Calculated properties

amorphous InGaZnO4 of low density (4.75 g/cm³), O atom (bonded to 2 In and 1 Zn at 1.91 to 2.07 Å), defect-free, quenched sample 4 by HSE06 on r²SCAN geometries (remark: such values missed their lab check; a learned potential made the glass; the sign means little, as η is near 1) => oxygen-17 quadrupolar coupling C_Q 5.92 MHz
amorphous In-Ga-Zn-O (In:Ga:Zn = 3:1:1), O atom (bonded to 3 In and 1 Zn; 2.84 Å from the defect) at an O vacancy holding two H (charge 0; as two H on metals; the missing O was bonded to 3 In and 1 Ga; nearest metals Ga at 1.8 Å, In at 2.3 Å, In at 2.7 Å, In at 2.7 Å and In at 3.4 Å) by LAK on r²SCAN geometries (remark: such values missed their lab check; a learned potential made the glass; the sign means little, as η is near 1) => oxygen-17 quadrupolar coupling C_Q 1.81 MHz
amorphous-phase Ga2O3, O atom (bonded to 3 Ga; 2.68 Å from the defect) at interstitial H (charge -1; as a hydroxyl; nearest metals Ga at 2.5 Å, Ga at 2.5 Å, Ga at 2.6 Å, Ga at 2.7 Å and Ga at 2.7 Å) by HSE06 on r²SCAN geometries (remark: such values missed their lab check; a learned potential made the glass; metals trap two of the electrons, and in HSE06 such forms are almost never as stable as charge +1; includes a lasting rearrangement of the glass) => oxygen-17 quadrupolar coupling C_Q 5.57 MHz
amorphous In-Ga-Zn oxide (In:Ga:Zn = 10:1:1), O atom (bonded to 2 In and 1 Zn; 3.11 Å from the defect) at interstitial H (charge +1; as a hydroxyl; nearest metals In at 2.5 Å, In at 2.7 Å, Zn at 2.7 Å, In at 2.9 Å and In at 3.1 Å) by LAK on r²SCAN geometries (remark: such values missed their lab check; a learned potential made the glass) => oxygen-17 quadrupolar coupling C_Q 4.43 MHz
amorphous In-Ga-Zn-O (In:Ga:Zn = 1:1:2), O atom (bonded to 4 Zn at 1.91 to 2.11 Å), defect-free, quenched sample 1 by HSE06 on r²SCAN geometries (remark: such values missed their lab check; a learned potential made the glass) => oxygen-17 quadrupolar coupling C_Q 2.28 MHz
amorphous In-Ga-Zn-O (In:Ga:Zn = 2:1:2), O atom (bonded to 2 In and 1 Ga; 3.44 Å from the defect) at an O vacancy holding one H (charge -1; as H on metal; the missing O was bonded to 3 In; nearest metals In at 2.1 Å, In at 2.1 Å, In at 2.2 Å, Ga at 3.3 Å and In at 3.3 Å) by LAK on r²SCAN geometries (remark: such values missed their lab check; a learned potential made the glass; metals trap two of the electrons, and in HSE06 such forms are almost never as stable as charge +1) => oxygen-17 quadrupolar coupling C_Q 4.04 MHz
amorphous In-Ga-Zn-O (In:Ga:Zn = 4:2:3), O atom (bonded to 2 In and 2 Zn at 2.00 to 2.21 Å), defect-free, quenched sample 1 by r²SCAN with semicore states (remark: such values missed their lab check; a learned potential made the glass) => oxygen-17 quadrupolar coupling C_Q 2.79 MHz
amorphous In-Ga-Zn-O (In:Ga:Zn = 4:1:1), O atom (bonded to 2 In and 1 Ga; to 2 In, 1 Ga and 1 Zn without the defect; 2.82 Å from the defect) at an O vacancy (charge +2; the missing O was bonded to 2 In, 1 Ga and 1 Zn; nearest metals Ga at 2.3 Å, In at 2.3 Å, In at 2.5 Å, Zn at 2.7 Å and In at 3.6 Å) by HSE06 on r²SCAN geometries (remark: such values missed their lab check; a learned potential made the glass; includes a lasting rearrangement of the glass) => oxygen-17 quadrupolar coupling C_Q 5.07 MHz
amorphous In-Ga-Zn-O (In:Ga:Zn = 3:1:2), O atom (bonded to 2 In, 1 Ga and 1 Zn; 3.45 Å from the defect) at interstitial H (charge -1; as H on metal; nearest metals Zn at 1.6 Å, Zn at 1.7 Å, Ga at 3.1 Å, In at 3.3 Å and In at 3.3 Å) by r²SCAN (remark: such values missed their lab check; a learned potential made the glass; usually not the lowest form at this charge) => oxygen-17 quadrupolar coupling C_Q 2.03 MHz, asymmetry parameter η of the electric field gradient tensor 0.39
amorphous ternary oxide containing indium and gallium in a mole ratio of 3 to 1, O atom (bonded to 3 In; to 4 In without the defect; 2.96 Å from the defect) at interstitial H (charge -1; as H on metal; nearest metals In at 1.8 Å, In at 2.0 Å, Ga at 2.4 Å, In at 2.9 Å and In at 3.5 Å) by r²SCAN (remark: such values missed their lab check; a learned potential made the glass; usually not the lowest form at this charge; includes a lasting rearrangement of the glass; the sign means little, as η is near 1) => oxygen-17 quadrupolar coupling C_Q -2.42 MHz, asymmetry parameter η of the electric field gradient tensor 0.98
amorphous ternary oxide containing indium and gallium in a mole ratio of 2 to 1, O atom (bonded to 2 In and 1 Ga; 2.22 Å from the defect) at interstitial H (charge -1; as a hydroxyl; nearest metals In at 2.4 Å, In at 2.5 Å, In at 2.6 Å, Ga at 2.8 Å and In at 3.1 Å) by LAK on r²SCAN geometries (remark: such values missed their lab check; a learned potential made the glass; the structure isn't a minimum in HSE06; it may ionize in a larger cell; metals trap two of the electrons, and in HSE06 such forms are almost never as stable as charge +1) => oxygen-17 quadrupolar coupling C_Q 4.29 MHz
amorphous In-Ga-Zn-O (In:Ga:Zn = 2:1:1), O atom (bonded to 3 In and 1 Zn at 1.95 to 2.24 Å), defect-free, quenched sample 6 by r²SCAN (remark: such values missed their lab check; a learned potential made the glass) => oxygen-17 quadrupolar coupling C_Q -1.85 MHz, asymmetry parameter η of the electric field gradient tensor 0.47
amorphous ternary oxide containing gallium and zinc in a mole ratio of 2 to 1, O atom (bonded to 2 Ga and 1 Zn; 3.72 Å from the defect) at an O vacancy holding two H (charge 0; as two H on metals; the missing O was bonded to 3 Ga; nearest metals Ga at 1.9 Å, Ga at 2.0 Å, Ga at 2.4 Å, Ga at 3.3 Å and Ga at 3.4 Å) by HSE06 on r²SCAN geometries (remark: such values missed their lab check; a learned potential made the glass) => oxygen-17 quadrupolar coupling C_Q 6.62 MHz
amorphous In-Ga-Zn oxide (In:Ga:Zn = 1:2:1), O atom (bonded to 1 In and 2 Ga at 1.81 to 2.13 Å), defect-free, quenched sample 1 by HSE06 on r²SCAN geometries (remark: such values missed their lab check; a learned potential made the glass; the sign means little, as η is near 1) => oxygen-17 quadrupolar coupling C_Q 5.55 MHz
amorphous In-Ga-Zn-O (In:Ga:Zn = 1:1:4), O atom (bonded to 4 Zn; 2.58 Å from the defect) at an O vacancy holding one H (charge -1; as H on metal; the missing O was bonded to 1 Ga and 2 Zn; nearest metals Zn at 1.6 Å, Zn at 1.7 Å, Zn at 2.1 Å, Zn at 2.2 Å and Zn at 3.3 Å) by HSE06 on r²SCAN geometries (remark: such values missed their lab check; a learned potential made the glass; it may ionize in a larger cell; metals trap two of the electrons, and in HSE06 such forms are almost never as stable as charge +1; includes a lasting rearrangement of the glass) => oxygen-17 quadrupolar coupling C_Q -2.64 MHz
amorphous In-Ga-Zn-O (In:Ga:Zn = 5:1:3), O atom (bonded to 2 In and 1 Zn at 1.91 to 2.09 Å), defect-free, quenched sample 4 by r²SCAN (remark: such values missed their lab check; a learned potential made the glass) => oxygen-17 quadrupolar coupling C_Q 4.13 MHz, asymmetry parameter η of the electric field gradient tensor 0.10
amorphous In-Ga-Zn-O (In:Ga:Zn = 1:3:2), O atom (bonded to 2 In and 1 Zn; 3.84 Å from the defect) at an O vacancy (charge 0; the missing O was bonded to 2 In and 1 Ga; nearest metals Ga at 1.6 Å, In at 1.7 Å, In at 2.2 Å, Zn at 2.7 Å and Ga at 2.7 Å) by LAK on r²SCAN geometries (remark: such values missed their lab check; a learned potential made the glass) => oxygen-17 quadrupolar coupling C_Q -2.16 MHz
amorphous ternary oxide containing indium and zinc in a mole ratio of 1 to 3, O atom (bonded to 1 In and 3 Zn at 1.92 to 2.20 Å) (the lower in coupling of 2 such), defect-free, quenched sample 3 by HSE06 on r²SCAN geometries (remark: such values missed their lab check; a learned potential made the glass) => oxygen-17 quadrupolar coupling C_Q 2.15 MHz
amorphous ternary oxide containing gallium and zinc in a mole ratio of 1 to 2, O atom (bonded to 1 Ga and 3 Zn; 2.61 Å from the defect) at an O vacancy holding one H (charge +1; as H on metal; the missing O was bonded to 1 Ga and 3 Zn; nearest metals Ga at 1.8 Å, Zn at 1.9 Å, Zn at 2.4 Å, Zn at 3.0 Å and Zn at 3.2 Å) by LAK on r²SCAN geometries (remark: such values missed their lab check; a learned potential made the glass) => oxygen-17 quadrupolar coupling C_Q -2.17 MHz
amorphous In-Ga-Zn-O (In:Ga:Zn = 2:2:1), O atom (bonded to 1 In, 1 Ga and 1 Zn at 1.80 to 2.08 Å), defect-free, quenched sample 2 by LAK on r²SCAN geometries (remark: such values missed their lab check; a learned potential made the glass) => oxygen-17 quadrupolar coupling C_Q 4.65 MHz
amorphous ternary oxide containing indium and gallium in a mole ratio of 1 to 1, O atom (neighbours In at 2.11 Å (which has 4 O), In at 2.11 Å (6 O), In at 2.12 Å (6 O); 2.83 Å from the defect) at an O vacancy holding one H (charge -1; as H on metal; the missing O was bonded to 2 In and 1 Ga; nearest metals In at 1.8 Å, In at 2.1 Å, Ga at 2.1 Å, In at 3.7 Å and Ga at 3.7 Å) by HSE06 on r²SCAN geometries (remark: such values missed their lab check; a learned potential made the glass; metals trap two of the electrons, and in HSE06 such forms are almost never as stable as charge +1) => oxygen-17 quadrupolar coupling C_Q 4.66 MHz, asymmetry parameter η of the electric field gradient tensor 0.57